DFT results

| Crystal | Symmetry | Case | Theory | Remark | Result |
|---|---|---|---|---|---|
| the gas-phase dissociation SiMe2 → SiMe + CH3 | - | - | PBE0-D3(BJ)//ωB97X-D3(BJ) | not checked against measurements | ΔE<sub>diss</sub>(0 K) 3.06 eV |
| gaseous V(SH)⁺ | - | quartet, cation of: (sulfanyl)vanadium | ωB97X-D3(BJ) | - | V Hirshfeld charge 0.95 e; net charge on the sulfhydryl group from Hirshfeld population analysis 0.05 e; V Hirshfeld spin population 3.07; Hirshfeld spin population on the sulfanyl ligand -0.07 |
| IGZO | R3m | Fe<sub>Zn</sub> center, 300 K, relaxation time approx., ordered approximant, 1e20 defects/cc, each with charge +1 and 5 unpaired e⁻, excl. free-carrier scattering | PBEsol (partly with r²SCAN force constants) + T-matrix and Boltzmann transport | the same calculation in r2SCAN missed its lab check on dopants that give free carriers; the defect's scattering is probably a little low; leaves out scattering by the defect's spin or reorientation; the real, disordered material conducts heat much less well | cut-off frequency below which phonon modes account for 50% of the lattice heat conduction 1.6 THz; phonon mean free path ℓ at which the normalised accumulated κ is 50% 200 nm |
| SiCl2I2 adsorbed on Ni-terminated δ-Ni2Si(100) (axes b < a < c) | - | - | detailed balance with unit sticking on rev-vdW-DF2 | this method missed its lab check on binding energies; some starts fell apart, so it may be short-lived | log10 of the desorption rate constant in s⁻¹ at 200 °C 0.2; log10 of the desorption rate constant in s⁻¹ at 300 °C 3.1; log10 of the desorption rate constant in s⁻¹ at 400 °C 5.2 |
| a-Al<sub>2</sub>O<sub>3</sub> (7.2 OH/nm²) | - | F atom (bonded to C; one of 2 alike) of intact adsorbed CF2, coverage = 0.90/nm2 | r²SCAN ΔSCF on r²SCAN+rVV10 geometries | not checked against measurements; one small patch, and a learned potential made the glass; the surface is metastable, as it has a lower form; at best metastable, as a reacted form is lower; a bond of the surface opens | F 1s core-level shift with respect to C-bound F in gaseous CF<sub>2</sub> -4.55 eV; F 1s CLS in the initial-state approximation, relative to F bonded to C in isolated CF<sub>2</sub> molecules -2.92 eV; core-hole screening part of the F 1s CLS relative to F bonded to C in an isolated CF<sub>2</sub> molecule -1.63 eV |
| gas-phase dissociative electron attachment e⁻ + InCl(OMe) → In(OMe) + Cl⁻ | - | - | ωB97M-V//ωB97X-D3(BJ) | not checked against measurements | thermochemical onset at 0 K -1.58 eV |
| reactant complex of the gas-phase oxidative addition MoCp2 + SiH2Cl2 → MoH(SiHCl2)Cp2 | - | in the S = 1 spin state | PBE0-D3(BJ)//ωB97X-D3(BJ) | not checked against measurements | enthalpy relative to the separated reactants at 298 K -16.9 kJ/mol |
| amorphous In-Ga-Zn oxide (In:Ga:Zn = 1:3:2) | - | Ga atom (bonded to 4 O; 3.67 Å from the defect) at interstitial H (charge +1; as a hydroxyl; nearest metals Zn at 2.4 Å, Ga at 2.4 Å, In at 2.7 Å, Zn at 3.1 Å and In at 3.1 Å) | HSE06 on r²SCAN geometries | such values missed their lab check; a learned potential made the glass | ⁷¹Ga quadrupole coupling constant (C_Q) 10.1 MHz |
| tetragonal BaTiO3 | P4mm | interstitial Mg | DD-RSH-CAM | the perfect host is probably unstable at 0 K; a lower state may be missing; a further charge may be stable; this method missed its lab check | upper limit of the stable charge-state range 2 e; lowest stable charge state 0.00 e |
| the Ca adatom on Al-terminated I4/mmm Al4Ca(112) | - | ideal cut, lowest-energy termination | r²SCAN + transition-state theory with r²SCAN vibrations | this method missed its lab check on pure metals' adatoms | base-10 logarithm of the defect diffusion coefficient (cm²/s) across [-110] at 300 °C -12.7; log10(δD_s / cm³ s⁻¹) at 100 °C across [-110], stoichiometric crystal -39.3; log10(δD_s / cm³ s⁻¹) at 300 °C across [-110], stoichiometric crystal -28.5; log10(δD_s / cm³ s⁻¹) at 400 °C across [-110], stoichiometric crystal -25.4 |
| gas-phase reaction TaCl4(NH2) → TaCl4 + NH2 | - | - | a collision-limit estimate on ωB97M-V//PBE0-D3(BJ) | not checked against measurements | log10 of the upper-bound first-order rate constant (s⁻¹) in the high-pressure limit at 200 °C -19.4; log10 of the upper-bound first-order rate constant (s⁻¹) in the high-pressure limit at 300 °C -12.8; log10 of the upper-bound first-order rate constant (s⁻¹) in the high-pressure limit at 400 °C -8.2 |
| Mg_Mo in free-standing monolayer 2H-MoS<sub>2</sub> | - | - | rev-vdW-DF2 | not checked against measurements | zero-charge defect formation energy, elemental metal reservoirs hcp Mg and bcc Mo 3.64 eV |
| magnesium at the [1-10] tilt Σ11 (113) symmetric coincidence-site-lattice grain boundary in FCC Cu | - | substitutional at a Cu site 1.2 Å from the GB plane, one solute per 0.85 nm² | DFT (r2SCAN) | this method missed its lab check | segregation energy relative to a substitutional site in bulk Cu (negative = favorable segregation) -0.11 eV |
| gas-phase dissociative ionization e⁻ + ZnH(hmds) → ZnH + hmds⁺ (rearranged) + 2 e⁻ | - | hmds: bis(trimethylsilyl)amido | PBE0-D3(BJ)//ωB97X-D3(BJ) | not checked against measurements | thermochemical onset at 0 K 9.49 eV |
| dissociation of adsorbed AlClI<sub>3</sub> into adsorbed AlClI<sub>2</sub> and I on the Al/Rh-terminated RhAl(110) surface | - | - | optB88-vdW//rev-vdW-DF2 | the same calculation in rev-vdW-DF2 missed its lab check; the saddle is mainly another motion than the bond's breaking; further bonds break past the saddle | forward activation barrier from the adsorbed reactant 0.12 eV |
| vacancy-compensated Ca-doped Pca2₁ Hf<sub>0.5</sub>Zr<sub>0.5</sub>O<sub>2</sub>, Ca on 6.25% of cation sites and vacancies on 3.12% of O sites | - | (001)-oriented film at +2% biaxial strain, single Hf<sub>15</sub>Zr<sub>15</sub>Ca<sub>2</sub>O<sub>62</sub> special quasirandom structure | DFT (LDA) | not checked against measurements | average low-frequency dielectric constant at constant strain 24.4; through-thickness static dielectric constant at fixed strain 25.6; direction-averaged optical permittivity 5.17; static dielectric constant for E ∥ a (long axis), clamped cell 21.4; strain-clamped static dielectric constant ε<sub>bb</sub> 26.3; static dielectric constant parallel to the polarization axis c at constant strain 25.6 |
| hexagonal wurtzite Al<sub>0.67</sub>Sc<sub>0.33</sub>N having Be on 6.25% of its cation sites and compensating vacancies on 2.08% of its N sites | - | stress-free, Al<sub>29</sub>Sc<sub>16</sub>Be<sub>3</sub>N<sub>47</sub> SQS supercell, one configuration | hybrid DFT (HSE06) | the same calculation in r2SCAN+rVV10 missed its lab check | thickness coupling coefficient kt² 21.7 % |
| indium mononitride | - | Fe<sub>In</sub> center | r²SCAN with HSE06 band edges | an unsure finite-size correction; this method missed its lab check on levels | zero-phonon line for hole capture in charge state 0 0.44 eV; Franck-Condon shift d<sub>FC</sub> for capture of a hole by a center of charge 0 0.11 eV; emission FWHM at 300 K for hole capture in charge state 0 0.17 eV |
| Al1 Mo3 | Pm-3n | random distribution of Mo on the Al sublattice, Al-site fraction 25%, overall site fraction 6.2/100 | DFT-PBEsol | - | D<sub>calc</sub> 9.20 g/cm^3; ΔV/V<sub>0</sub> vs. the defect-free crystal with equal site count (uncertainty ≥ 0.5 percentage points) 1.3 % |
| oxygen vacancy in amorphous In–Ga–Zn–O (In:Ga:Zn = 4:1:1) | - | simulation cell of 174 atoms, sample ID 7, Fermi level at the conduction band bottom, energies vs. ½O<sub>2</sub> | HISS | a learned potential made the glass; not checked against measurements | E<sub>form</sub>,min + E<sub>mig</sub> (long-range), charge +2 4.11 eV |
| short-circuited Ru(0001)/Pca2_1-Hf<sub>0.5</sub>Zr<sub>0.5</sub>O<sub>2</sub>(111)/Ru(0001) heterostructure | - | 6 cation planes thick, ordered alloy, hcp Ru strained to fit the film, abrupt single-domain model, polarization counted from cubic fluorite, with La in place of all the outermost cations and 1/2 O removed for each outermost cation at its top interface, polarized away from the top interface | LDA on r²SCAN+rVV10 geometries | the same calculation in HSE06 missed its lab check | electron barrier height for polarization directed away from the interface 2.11 eV; Φ<sub>n</sub> (P pointing toward the interface) 1.63 eV; hole Schottky barrier height with polarization pointing away from the interface 1.83 eV; depth of the valence-band maximum below the electrode Fermi level (P toward the interface) 2.30 eV |
| a-InGaZnO (In:Ga:Zn = 1:3:6) | - | Zn atom (bonded to 3 O; 2.79 Å from the defect) at interstitial H (charge +1; as a hydroxyl; nearest metals Ga at 2.4 Å, Zn at 2.6 Å, Zn at 2.7 Å, Zn at 2.8 Å and Ga at 3.2 Å) | LAK on r²SCAN geometries | such values missed their lab check; a learned potential made the glass | electric quadrupole interaction constant C_Q(⁶⁷Zn) 53.4 MHz |
| decomposition of adsorbed Co(CH<sub>3</sub>)Cl to adsorbed CoCl and adsorbed CH<sub>3</sub> on the Co(0001) surface | - | - | r²SCAN+rVV10//rev-vdW-DF2 | the same calculation in rev-vdW-DF2 missed its lab check | forward activation barrier from the adsorbed reactant 0.35 eV |
| MFM capacitor at 0 V (ferroelectric: tetragonal P4mm BaTiO<sub>3</sub> (001), both electrodes: Ir (001)) | - | 16 cation planes thick, ending in TiO2 below and BaO above, fcc Ir strained to fit the film, abrupt single-domain model, polarized away from the top interface | TASK on r²SCAN+rVV10 geometries | the same calculation in HSE06 missed its lab check; carriers spilled into the film in r2SCAN+rVV10, so barriers and fields reflect a pinned band edge, not the interface | electron barrier height for polarization directed away from the interface -0.04 eV; Φ<sub>n</sub> (P pointing toward the interface) -0.20 eV; hole Schottky barrier height with polarization pointing away from the interface 2.65 eV; depth of the valence-band maximum below the electrode Fermi level (P toward the interface) 2.82 eV |
| clean c-TaN(100) substrate, distorted, after TiBr<sub>4</sub> adsorption | - | molecular adsorption, coverage 0.65 nm⁻² | vdW-DF2 | the same calculation in r2SCAN+rVV10 missed its lab check; the clean slab has a lower form in this method; the thin slab distorts; the surface is metastable, as it has a lower form | adsorption energy (negative if bound) -3.54 eV |
| clean monoclinic HfO<sub>2</sub>(-111) surface | - | S atom (bonded to 2 H, and to Hf of the surface; donating an H bond to O) of intact adsorbed H2S, coverage = 0.76/nm2 | HSE06 ΔSCF on r²SCAN+rVV10 geometries | not checked against measurements; at best metastable, as a reacted form is lower | S 2p3/2 core-level shift with respect to S bound to 2 H atoms in gaseous H<sub>2</sub>S -1.30 eV |
| elementary step CHCHO* + * → C<sub>2</sub>H<sub>2</sub>* + O* on Ru(10-15) | - | - | r²SCAN+rVV10//rev-vdW-DF2 | not checked against measurements | energy change of the surface reaction, each species adsorbed on its own -1.17 eV |
| monoclinic zirconium(IV) oxide | P2<sub>1</sub>/c | V<sub>Zr</sub> center, charge -3, spin 1/2, about C1 symmetry, nucleus: Zr with 7 O at 1.96 to 2.32 Å, 4.68 Å from the atom with the most spin | hybrid DFT (HSE06) | this charge is never the stable one | quadrupole interaction constant eQV_zz/h for zirconium-91 -40.2 MHz; EFG asymmetry parameter η 0.10; integrated spin magnetization in the atom's Voronoi volume 0.001 electrons |
| a single N adatom on Al(111) | - | - | transition-state theory on RPBE with r²SCAN+rVV10's prefactor | the same calculation in r2SCAN+rVV10 missed its lab check on barriers | Γ<sub>hop</sub> per path in the easiest direction at 25 °C 1.0 s⁻¹; Γ<sub>hop</sub> per path in the easiest direction at 100 °C 450 s⁻¹; Γ<sub>hop</sub> per path in the easiest direction at 250 °C 490000 s⁻¹; Γ<sub>hop</sub> per path in the easiest direction at 400 °C 2.3e+07 s⁻¹ |
| reaction CoHF<sub>2</sub>(g) + e⁻ → CoF<sub>2</sub>⁻(g) + H(g) | - | - | ωB97M-V//ωB97X-D3(BJ) | not checked against measurements | thermochemical onset at 0 K -0.75 eV |
| Lu-substituted wurtzite AlN (16.7% cation-site substitution) | - | ε = -1% (biaxial), (0001) film, Al<sub>40</sub>Lu<sub>8</sub>N<sub>48</sub> SQS supercell, collective wurtzite-to-wurtzite inversion via the layered-hexagonal geometry | DFT (LDA) | not checked against measurements | polarization reversal barrier 422.9 meV per formula unit; reaction energy of polarization switching, E<sub>final</sub> − E<sub>initial</sub>, without dopant rearrangement 3.2 meV per formula unit; ½ΔP on switching, c-axis component 128.4 μC/cm² |
| gaseous GeHBr | - | name: bromogermylene | ωB97M-V//ωB97X-D3(BJ) | not checked against measurements | ionization energy (adiabatic) 9.20 eV; VEA 1.17 eV; adiabatic EA 1.36 eV; VDE of the anion 1.48 eV |